Simulation summary

compound  symmetry  system  functional  remark  result
defect chalcopyrite HgIn$_{2}$Te$_{4}$  -  -  r²SCAN+rVV10  -  field gradient Vzz (Hg) -1.52 ×10²¹ V/m²; field gradient's asymmetry (Hg) 0.00; quadrupole coupling size (Hg) 14.2 MHz; highest NQR line (Hg) 7.11 MHz
CaRhIr  Imma  -  r2SCAN  -  field gradient Vzz (Ir) -10.8 ×10²¹ V/m²; field gradient's asymmetry (Ir) 0.29; quadrupole coupling size (Ir) 213 MHz; highest NQR line (Ir) 108 MHz
Al$_{0.733}$Co$_{0.267}$P  F$\bar{4}$3m, #216  random solid solution  r2SCAN  -  energy of formation -0.46 eV/atom
BaTe$_{4}$O$_{9}$  C2/c, #15  point defect $\mathrm{La_{Ba}}$, at the allowed chemical potentials that minimize its formation energy  r²SCAN with HSE06 band edges  -  formation energy with Fermi level at valence band top (charge +1) -1.52 eV; formation energy with Fermi level at valence band top (charge 0) 1.95 eV; formation energy with Fermi level at valence band top (charge -1) 4.73 eV
La8RuPd2  C2/m  -  r2SCAN  -  field gradient Vzz (Ru) -2.31 ×10²¹ V/m²; field gradient's asymmetry (Ru) 0.55; quadrupole coupling size (Ru) 25.7 MHz; highest NQR line (Ru) 7.31 MHz; field gradient Vzz (Pd) 8.82 ×10²¹ V/m²; field gradient's asymmetry (Pd) 0.24
Ca2GeN  Cmcm  -  r2SCAN  -  elastic constant (C44) 10.5 GPa; elastic constant (C66) 21.4 GPa
RuIrO$_{4}$  Cmmm, #65  -  r2SCAN  -  field gradient Vzz (Ir) -14.0 ×10²¹ V/m²; field gradient's asymmetry (Ir) 0.79
Ba$_{3}$AlO$_{5}$  I4/mcm, #140  -  HSE06  -  calculated band gap 0.22 eV
alumina  Pna2$_{1}$, #33  -  r2SCAN  -  hole Frohlich coupling 8.88
hafnium oxide  Pca2$_{1}$, #29  point defect $\mathrm{Ta_{Hf}}$, at the allowed chemical potentials that minimize its formation energy  r²SCAN with HSE06 band edges  further charges may be stable  formation energy with Fermi level at valence band top (charge +1) -3.80 eV; formation energy with Fermi level at valence band top (charge 0) 0.90 eV; formation energy with Fermi level at valence band top (charge -1) 5.91 eV; formation energy with Fermi level at valence band top (charge -2) 11.17 eV; formation energy with Fermi level at valence band top (charge -3) 16.33 eV
SrIrTeO6  P-31c  -  r2SCAN  -  quadrupole coupling size (Ir) 611 MHz; highest NQR line (Ir) 310 MHz
NiV(PO$_{4}$)$_{2}$  P2$_{1}$/m, #11  -  r²SCAN+U  -  rms displacement at 298 K (P, a) 0.066 Å; rms displacement at 298 K (P, b) 0.066 Å; rms displacement at 298 K (P, c) 0.061 Å; rms displacement at 298 K (O, a) 0.079 Å; rms displacement at 298 K (O, b) 0.084 Å; rms displacement at 298 K (O, c) 0.079 Å
YTe$_{2}$  P4/nmm, #129  holes  r²SCAN + SOC  The undoped crystal's own electrons and holes change the coefficient by 10 μV/K or more up to 10²⁰ per cm³ at 300 K, up to 10²¹ at 600 K and up to 10²¹ at 900 K, and the second set's often at heavier doping and lower temperature too. Those values hang on the overlap, and on giving electrons and holes the same relaxation time. r2SCAN can close a real gap  Seebeck coefficient at 600 K (doping 1e+18 per cm³) 2 μV/K; Seebeck coefficient at 600 K (doping 1e+19 per cm³) 2 μV/K
lithium metaarsenate  C2/c, #15  absolute temperature 300 K  r2SCAN  -  frequency below which heat is carried in 100 nm grains (90%) 473 cm-1
sodium nickel carbonophosphate  P2$_{1}$/m, #11  absolute temperature 300 K  r²SCAN+U  -  lattice thermal conductivity (b) 2.6 W/(m K)
SrHfO3  Pnma  interstitial Hf, in the growth that favours it most  r²SCAN with HSE06 band edges  -  formation energy with Fermi level at valence band top (charge +4) -10.85 eV; formation energy with Fermi level at valence band top (charge +3) -6.27 eV; formation energy with Fermi level at valence band top (charge +2) -2.23 eV; formation energy with Fermi level at valence band top (charge +1) 2.90 eV; formation energy with Fermi level at valence band top (charge 0) 7.53 eV; formation energy with Fermi level at valence band top (charge -1) 12.96 eV